Simulation summary

r2SCAN predicts that a Ga atom (bonded to 5 O; 3.43 Å from the defect) at an O vacancy holding two H (charge 0; as two H on metals; the missing O was bonded to 2 In, 1 Ga and 1 Zn; nearest metals Ga at 2.1 Å, In at 2.2 Å, Zn at 2.3 Å, In at 2.5 Å and Zn at 3.2 Å) in amorphous form of InGaZnO4 (remark: not checked against measurements; a learned potential made the glass; with the core hole its sign may differ) has a Ga 1s binding energy shift in the initial-state approximation, relative to the Ga mean in the pristine film of 0.60 eV and an initial-state Ga 1s core-level shift (CLS) from the same atom's binding energy in the pristine structure of 0.00 eV.